First-principles data

At the transition-state theory on HSE06-D3(BJ)//r²SCAN+rVV10 level, the reaction O-H* + Hf(NMe2)4 → O-Hf(NMe2)3* + HNMe2 (Hf(NMe2)4 = tetrakis(dimethylamido)hafnium) at a full inhibitor layer of acetic acid (bound by AcOH + OH* → C2H3O2* + H2O; 3.4 per nm²) on OH-terminated amorphous SiO2 (4.1 OH nm⁻²) (at a gas pressure of 10 Pa, in a 1.45 nm² simulation cell) (remark: not checked against measurements; from a constrained structure, not a true saddle; one patch of a glass that a learned potential made; the slab has a lower form; with estimated vibrations) shows a log10(k/s⁻¹) from the adsorbed state at 250 °C of 1.0. According to transition-state theory on rev-vdW-DF2//r²SCAN+rVV10, the reaction [C6H17N2Si]* + Hf(NMe2)4 → NMe2* + [C6H17N2Si]Hf(NMe2)3* (Hf(NMe2)4 = tetrakis(dimethylamido)hafnium) at a full inhibitor layer of bis(dimethylamino)dimethylsilane (bound by SiMe2(NMe2)2 → SiC6H17N2* + ½ H2; 0.7 per nm²) on clean Co(0001) surface (at a gas pressure of 10 Pa, in a 1.47 nm² simulation cell) (remark: not checked against measurements; from a constrained structure, not a true saddle; with estimated vibrations) has a log10(k/s⁻¹) from the adsorbed state at 250 °C of -13.1. According to transition-state theory on rev-vdW-DF2//r²SCAN+rVV10, the reaction Ru(tmm)(CO)3 → Ru(tmm)(CO)2* + CO* (Ru(tmm)(CO)3 = tricarbonyl(trimethylenemethane)ruthenium) at a full inhibitor layer of butylphosphonic acid (bound by BuPO3H2 → PC4H10O3* + ½ H2; 5.6 per nm²) on clean (100) surface of TiN (at a gas pressure of 10 Pa, in a 1.78 nm² simulation cell) (remark: not checked against measurements; a surface atom is drawn up, over an unknown barrier; from a constrained structure, not a true saddle; its electronic state is in doubt; with estimated vibrations) has a log10(k/s⁻¹) from the adsorbed state at 250 °C of -93.3. At the transition-state theory on rev-vdW-DF2//r²SCAN+rVV10 level, the reaction HfCp(NMe2)3 → Hf(C5H5)(NMe2)2* + NMe2* (HfCp(NMe2)3 = (cyclopentadienyl)tris(dimethylamido)hafnium) at a full inhibitor layer of acetic acid (bound by AcOH → C2H3O2* + ½ H2; 7.6 per nm²), less one molecule per cell, on clean Ru(0001) surface (at a gas pressure of 10 Pa, in a 1.57 nm² simulation cell) (remark: not checked against measurements; from a constrained structure, not a true saddle; with estimated vibrations) shows a log10(k/s⁻¹) from the adsorbed state at 250 °C of -33.2.